First-principles data

Σ11 (113)[1-10] symmetric tilt grain boundary in fluorite CoSi2 by r²SCAN → shortest Co-Co distance 2.54 Å, shortest Co-Si distance 2.19 Å, shortest Si-Si distance 2.24 Å